{"compound": "magnesium titanium nitride (MgTi2N3)", "space_group": "No. 71", "system": "(130) surface plane", "method": "r²SCAN", "surface energy [J/m2]": 1.3}
{"compound": "Be2GeSiN4 (110)", "space_group": "No. 82", "method": "r²SCAN", "surface energy [J/m2]": 2.5}
{"compound": "Y-Mg-Ag compound Y2MgAg6", "space_group": "No. 139", "system": "(114) surface plane", "method": "r²SCAN", "surface energy [J/m2]": 1.1}
{"compound": "lanthanum gallium aluminum nitride (La2Ga3AlN6)", "space_group": "No. 1", "system": "(010) surface plane", "method": "r²SCAN", "surface energy [J/m2]": 1.3}
{"compound": "RbGeH3 (12-32)", "space_group": "No. 160", "method": "r²SCAN+rVV10", "surface energy [J/m2]": 0.2}
{"compound": "lithium palladium hydride (Li2Pd2H3)", "space_group": "No. 65", "system": "(201) surface plane", "method": "r²SCAN", "surface energy [J/m2]": 0.8}
{"compound": "lanthanum aluminum nitride (LaAlN2)", "space_group": "No. 33", "system": "(210) surface plane", "method": "r²SCAN", "surface energy [J/m2]": 1.1}
{"compound": "RuAsTe (010)", "space_group": "No. 14", "method": "r²SCAN", "surface energy [J/m2]": 1.1}
{"compound": "Cs-Al-Bi compound Cs2AlBi2", "space_group": "No. 62", "system": "(110) surface plane", "method": "r²SCAN+rVV10", "surface energy [J/m2]": 0.3}
{"compound": "sodium lithium lutetium oxide (Na3Li3Lu4O9)", "space_group": "No. 160", "system": "(11-20) surface plane", "method": "r²SCAN", "surface energy [J/m2]": 1.2}
{"compound": "Mo2SiAs (11-23)", "space_group": "No. 187", "method": "GGA-PBEsol", "surface energy [J/m2]": 2.4}
{"compound": "Nb-W-Tc compound NbWTc2", "space_group": "No. 225", "system": "(110) surface plane", "method": "r²SCAN", "surface energy [J/m2]": 2.8}
{"compound": "Cs2SnI6 double perovskite (211)", "method": "r²SCAN", "surface energy [J/m2]": 0.1}
{"compound": "YSiHBrF3 (001)", "space_group": "No. 10", "method": "r²SCAN", "surface energy [J/m2]": 0.0}
{"compound": "TiSn5O12", "space_group": "Pc", "system": "(010) surface", "method": "r²SCAN", "surface energy [J/m2]": 1.1}
{"compound": "CaTa2SbO3N3 (10-11)", "space_group": "No. 146", "method": "r²SCAN", "remark": "perhaps lowered by a distortion", "surface energy [J/m2]": 1.0}
{"compound": "Li2InSb", "space_group": "Fm-3m", "system": "(100) surface", "method": "r²SCAN+rVV10", "surface energy [J/m2]": 0.4}
{"compound": "Pb2ZrTiO6", "space_group": "I4mm", "system": "(001) surface", "method": "r²SCAN", "surface energy [J/m2]": 0.8}
{"compound": "indium niobium oxide (InNb2O6)", "space_group": "No. 136", "system": "(001) surface plane", "method": "r²SCAN", "surface energy [J/m2]": 0.5}
{"compound": "Ta-W compound TaW6", "space_group": "No. 166", "system": "(10-17) surface plane", "method": "r²SCAN+D4", "surface energy [J/m2]": 3.7}
{"compound": "radium gold oxide (Ra2AuO4)", "space_group": "No. 139", "system": "(001) surface plane", "method": "r²SCAN", "surface energy [J/m2]": 0.4}
{"compound": "thallium tantalum oxide (Tl3TaO4)", "space_group": "No. 217", "system": "(110) surface plane", "method": "r²SCAN", "surface energy [J/m2]": 0.0}
{"compound": "Ta-Ru-Zn-Sn compound Ta2Ru4ZnSn", "space_group": "No. 227", "system": "(331) surface plane", "method": "r²SCAN", "surface energy [J/m2]": 2.7}
{"compound": "Li-In-Pb compound LiInPb2", "space_group": "No. 123", "system": "(221) surface plane", "method": "r²SCAN", "surface energy [J/m2]": 0.4}
{"compound": "Tm3As2S3 (112)", "space_group": "No. 139", "method": "r²SCAN", "surface energy [J/m2]": 0.7}
{"compound": "L10 NiCu (101)", "method": "r²SCAN", "surface energy [J/m2]": 1.8}
{"compound": "ScHf2ZrOs4", "space_group": "I4/mmm", "system": "(101) surface", "method": "r²SCAN", "surface energy [J/m2]": 2.8}
{"compound": "Nb7Bi", "space_group": "Im-3m", "system": "(211) surface", "method": "r²SCAN", "surface energy [J/m2]": 2.1}
{"compound": "tetragonal LaC2 (110)", "space_group": "No. 139", "method": "r²SCAN+rVV10", "surface energy [J/m2]": 0.8}
{"compound": "LaBi2Te4I (11-20)", "space_group": "No. 156", "method": "r²SCAN+rVV10", "surface energy [J/m2]": 0.6}
{"compound": "Cs4GeTe4 (110)", "space_group": "No. 218", "method": "r²SCAN+rVV10", "surface energy [J/m2]": 0.3}
{"compound": "FeCoSi2", "space_group": "R3", "system": "(11-23) surface", "method": "r²SCAN", "surface energy [J/m2]": 2.3}